Computed values

| compound | space group | functional | computed bandgap [eV] |
|---|---|---|---|
| CoIr<sub>6</sub>Rh<sub>5</sub> | Immm | DFT-r2SCAN | 0.00 |
| SrCoCl4 | I41/a | DFT-HSE06 | 4.78 |
| Cd<sub>2</sub>Ge<sub>2</sub>K<sub>2</sub>O<sub>7</sub> | P-31m | DFT-HSE06 | 3.67 |
| Cl<sub>6</sub>Cs<sub>2</sub>EuK | Fm-3m | DFT-HSE06 | 2.75 |
| ordered YSb<sub>0.2</sub>As<sub>0.8</sub> | I4/m | DFT-HSE06 | 0.00 |
| CsMnSbCl6 | P312 | r2SCAN+U+rVV10 | 3.74 |
| C<sub>13</sub>H<sub>12</sub>F<sub>3</sub>NO<sub>2</sub> | P2<sub>1</sub> | DFT-HSE06 | 4.40 |
| SrZnSbBr | R-3m | DFT-HSE06 | 0.69 |
| Ca<sub>3</sub>O<sub>6</sub>Sb | C2/m | DFT-HSE06 | 0.00 |
| CrO<sub>6</sub>Rh<sub>2</sub> | P-31m | DFT-HSE06 | 0.00 |
| C13H8Cl2N6O2 | P-1 | DFT-HSE06 | 2.66 |
| InZrTe | I4/mmm | DFT-HSE06 | 0.00 |
| Cl<sub>8</sub>CrCsRb<sub>2</sub> | P2/m | DFT-HSE06 | 0.00 |
| CH<sub>7</sub>ClCuN<sub>2</sub>O<sub>6</sub> | Pnma | DFT-HSE06 | 4.13 |
| Mg4P6N12S | I-43m | GW (G₀W₀@r2SCAN) | 7.12 |
| ordered Cs<sub>0.5</sub>Rb<sub>0.5</sub>Cl<sub>3</sub> | P2/m | DFT-HSE06 | 3.73 |